DFT results

LDA+U run on tetragonal GeMnO2 (P4mm) finished: magnetic moment = 1.11 μB/atom
PBE run on MgMnS2 (C2/m), +1.5% shear strain between [001] and [010] finished: magnetic moment = 0.00 μB/atom